First-principles data

Crystal; Symmetry; Method; Result
CdGeMgO6Sn; R3; DFT (PBEsol); "C33 262.1 GPa; C44 83.88 GPa; highest phonon frequency at q = 0 for the cell used in the calculation 692.1 cm⁻¹; energy relative to the composition-weighted average of Cd2SnGeO6 and Mg2SnGeO6 in their R3 forms 9.077 meV per atom; Poisson's ratio (Voigt–Reuss–Hill average) 0.289; longitudinal sound velocity vl (polycrystalline) 6.772 km/s"
Cu2GaInO4; P-3m1; DFT (PBE); "C33 368.4 GPa; C44 23.16 GPa"
Al2As2InSb; P3m1; DFT (PBEsol); "C33 114.5 GPa; C44 25.18 GPa; Poisson's ratio (Voigt–Reuss–Hill average) 0.293; calculated Vickers hardness (empirical relation) 4.168 GPa"
GeMoSi; I4mm; DFT (PBE); "C33 386.9 GPa; C44 162.6 GPa"